We ran HSE06 on an interstitial silicon atom in zinc-blende AlSb and found that its dNN(Si–Al) at q = 0 is 2.50 Å and its dNN(Si–Al) at q = -2 is 2.33 Å. We ran HSE06 on Si on N's site in InAl7N8 in Cm (an ordered alloy, on the 2a site with 4 Al neighbours at a mean 1.94 Å) and found that its dNN(Si–Al) at q = -1 is 2.26 Å and its Si displacement from the ideal lattice site, charge state -1 is 0.08 Å. When silicon replacing fluorine in α-AlF3 in #167 is calculated with HSE06, the dNN(Si–Al) at q = -3 is 2.26 Å and the Si displacement from the ideal lattice site, charge state -3 is 1.06 Å.